Calculated properties

Tl2TiW3O12 [C2] / r2SCAN + spin-orbit coupling / valence-band spin splitting Δv: 2 meV / magnitude of the conduction-band spin splitting: 140 meV
tetragonal BaFS2Sc [No. 123] / DFT (r2SCAN) / conduction-band effective mass: 0.42 mₑ
trigonal intermetallic LaScZn2Ga2 [No. 164] / DFT (r2SCAN) / unscreened intraband plasma energy: 3.71 eV / smallest principal value of unscreened ħω_p: 2.18 eV / energy of the lowest-lying plasmon: 13.39 eV / percentage of solar radiation absorbed by an opaque slab: 47 % / daylight transmittance of a 10 nm film: 25 % / spectral width of the indefinite-permittivity range: 0.00 eV
monoclinic sodium calcium iridium chloride Na2CaIrCl8 [No. 10] / r2SCAN+rVV10 / hull distance: 72 meV atom⁻¹ / cohesive energy Ec: 3.52 eV per atom / density: 3.15 g cm⁻³ / SOC-corrected formation energy: -1.654 eV per atom / cohesive energy with SOC: 3.45 eV per atom